Simulation summary

[r2SCAN meta-GGA] Ti5Si3 (P6_3/mcm), Ar(i) diffusion, highest-lying saddle-point configuration for argon migration in the [001] direction, 3-fold coordinated by titanium: partial charge on argon from Bader analysis = -0.41 e, argon atomic volume V from Bader partitioning = 16.1 Å³
[r2SCAN+rVV10] amorphous phase of InGaZnO4, one Ar atom, at one cell's bottleneck, in a ring of 1 Ga, 2 In, 2 Zn and 5 O atoms, centred 1.79 Å from the nearest atom of the undisturbed glass, closest contact Ar to In 2.54 Å, at the transition state (remark: a learned potential made the glass; bonds of the glass change; one of the path's saddles is unconfirmed, so the barrier may be too low; a lower path may be missing): Bader atomic charge Q(Ar) = -0.02 e, Δr_max of the host atoms = 1.65 Å, strain energy stored in the glass = 2.66 eV